DFT results

RhCu8 (space group I4/mmm); LDA (remark: doubtful: it includes the strain energy of another functional's geometry); formation enthalpy: 0.03 eV/atom
In2Se5Sn (space group P1); LDA; formation enthalpy: -0.32 eV/atom
Cd3MgS3Te (space group R3m); r²SCAN+rVV10; formation enthalpy: -0.92 eV/atom
CdHgTe2 (space group P3m1); rev-vdW-DF2; formation enthalpy: -0.23 eV/atom
GaSbNAs (space group Pmn21); WC; formation enthalpy: 0.13 eV/atom
AlAs2Ga2Sb (space group P3m1); PET-OMat-S (machine-learned potential); formation enthalpy: -0.25 eV/atom
Ti6TaMoGe4 (space group C2/m); r²SCAN+SOC (remark: doubtful: it includes the strain energy of another functional's geometry); formation enthalpy: -0.52 eV/atom
Co4HfMo (space group F-43m); SevenNet-l3i5 (machine-learned potential); formation enthalpy: -0.24 eV/atom
Cu2Ni (space group P-3m1); SevenNet-l3i5 (machine-learned potential); formation enthalpy: 0.01 eV/atom
S3Te2Zn5 (space group Imm2); HSE06 (remark: doubtful: it includes the strain energy of another functional's geometry); formation enthalpy: -0.78 eV/atom
AlB2GaSb4 (space group Amm2); r2SCAN; formation enthalpy: 0.21 eV/atom
Ni3RhZr8 (space group P422); PBEsol; formation enthalpy: -0.41 eV/atom